First-principles data

At the r²SCAN+rVV10 level, LaAcTh2Sb4 (P2/m) shows a minimum Th–Sb interatomic distance of 3.17 angstrom, a minimum La–Sb interatomic distance of 3.28 angstrom and a minimum Ac–Sb interatomic distance of 3.32 angstrom. According to r²SCAN+rVV10, monoclinic PdSiTe$_{3}$ (C2/m) has a minimum Si–Te interatomic distance of 2.52 angstrom and a minimum Pd–Te interatomic distance of 2.62 angstrom. According to r²SCAN, tetragonal CrFe$_{2}$Pd$_{9}$ (P4/mmm) has a minimum Fe–Pd interatomic distance of 2.70 angstrom, a smallest palladium–palladium separation d$_{min}$ of 2.71 angstrom and a minimum Cr–Pd interatomic distance of 2.74 angstrom. According to r²SCAN, orthorhombic Zr$_{4}$PN$_{2}$ (Cmcm) has a minimum Zr–N interatomic distance of 2.22 angstrom and a minimum Zr–P interatomic distance of 2.59 angstrom. At the r²SCAN+rVV10 level, tetragonal KPdPS$_{4}$ (I4/mcm) shows a minimum P–S interatomic distance of 2.05 angstrom, a minimum Pd–S interatomic distance of 2.33 angstrom and a minimum K–S interatomic distance of 3.28 angstrom. According to r²SCAN+rVV10, triclinic C$_{9}$H$_{8}$F$_{7}$NSi (P$\bar{1}$) has a minimum H–C interatomic distance of 1.09 angstrom, a minimum C–F interatomic distance of 1.32 angstrom, a smallest carbon–carbon separation d$_{min}$ of 1.39 angstrom, a minimum N–C interatomic distance of 1.46 angstrom and a minimum Si–F interatomic distance of 1.59 angstrom. According to r²SCAN, tetragonal La$_{2}$Ir$_{4}$CuSi$_{3}$ (P$\bar{4}$m2) has a minimum Ir–Si interatomic distance of 2.43 angstrom, a minimum Ir–Cu interatomic distance of 2.49 angstrom and a minimum La–Ir interatomic distance of 3.14 angstrom. At the r²SCAN level, TiMnRhGa (I-4m2) shows a minimum Mn–Ga interatomic distance of 2.65 angstrom, a minimum Ti–Mn interatomic distance of 2.65 angstrom and a minimum Ti–Rh interatomic distance of 2.65 angstrom. At the r²SCAN level, RhPd2Pt8 (C2/m) shows a minimum Rh–Pt interatomic distance of 2.74 angstrom, a smallest platinum–platinum separation d$_{min}$ of 2.75 angstrom and a smallest palladium–palladium separation d$_{min}$ of 2.77 angstrom. At the r²SCAN level, orthorhombic TiMo$_{2}$Cr$_{2}$ (Cmcm) shows a minimum Mo–Cr interatomic distance of 2.58 angstrom and a minimum Ti–Cr interatomic distance of 2.62 angstrom. At the r²SCAN level, tetragonal Pt$_{9}$AgZn$_{2}$ (P4/mmm) shows a minimum Pt–Zn interatomic distance of 2.73 angstrom, a smallest platinum–platinum separation d$_{min}$ of 2.74 angstrom and a minimum Pt–Ag interatomic distance of 2.78 angstrom. At the r²SCAN level, tetragonal ordered Hf$_{0.5}$Ti$_{0.5}$Ga (I4$_{1}$md) shows a smallest gallium–gallium separation d$_{min}$ of 2.49 angstrom, a minimum Hf–Ga interatomic distance of 2.69 angstrom and a minimum Ti–Ga interatomic distance of 2.73 angstrom. According to r²SCAN+rVV10, Pb2SnS4 (Cmmm) has a minimum Sn–S interatomic distance of 2.57 angstrom and a minimum Pb–S interatomic distance of 2.93 angstrom. According to r²SCAN, tetragonal Hf$_{2}$SiP$_{3}$ (P$\bar{4}$m2) has a minimum Si–P interatomic distance of 2.48 angstrom and a minimum Hf–P interatomic distance of 2.66 angstrom. At the r²SCAN level, cubic YAg$_{3}$Pd$_{4}$O$_{12}$ (Im$\bar{3}$) shows a minimum Pd–O interatomic distance of 2.04 angstrom, a minimum Ag–O interatomic distance of 2.08 angstrom and a minimum Y–O interatomic distance of 2.58 angstrom. At the r²SCAN+rVV10 level, orthorhombic Al$_{2}$AmSe$_{4}$ (Cccm) shows a minimum Al–Se interatomic distance of 2.38 angstrom and a minimum Am–Se interatomic distance of 3.18 angstrom. According to r²SCAN, monoclinic NbPd$_{8}$Al$_{2}$ (C2/m) has a minimum Pd–Al interatomic distance of 2.51 angstrom and a minimum Nb–Pd interatomic distance of 2.64 angstrom. According to r²SCAN+rVV10, rhombohedral Th$_{2}$OsBr$_{2}$ (R$\bar{3}$m) has a minimum Th–Os interatomic distance of 2.83 angstrom and a minimum Th–Br interatomic distance of 3.15 angstrom. At the r²SCAN level, Ba2RhTaO6 (Fm-3m) shows a minimum Ta–O interatomic distance of 1.99 angstrom, a minimum Rh–O interatomic distance of 2.06 angstrom and a minimum Ba–O interatomic distance of 2.86 angstrom. According to r²SCAN, MnCoB2 (P21/m) has a smallest boron–boron separation d$_{min}$ of 1.79 angstrom, a minimum Co–B interatomic distance of 2.11 angstrom and a minimum Mn–B interatomic distance of 2.12 angstrom. At the r²SCAN level, TmWO4Br (P-1) shows a minimum W–O interatomic distance of 1.76 angstrom, a minimum Tm–O interatomic distance of 2.19 angstrom and a minimum Tm–Br interatomic distance of 2.86 angstrom. At the r²SCAN+rVV10 level, C15H23AlSi (P-1) shows a minimum C–H interatomic distance of 1.08 angstrom, a smallest carbon–carbon separation d$_{min}$ of 1.36 angstrom, a minimum Si–C interatomic distance of 1.86 angstrom and a minimum Al–C interatomic distance of 1.97 angstrom. According to r²SCAN, monoclinic La$_{5}$CoAg (C2/c) has a minimum La–Co interatomic distance of 2.44 angstrom and a minimum La–Ag interatomic distance of 3.07 angstrom. According to r²SCAN, alpha-CoSn$_{3}$ has a minimum Co–Sn interatomic distance of 2.70 angstrom.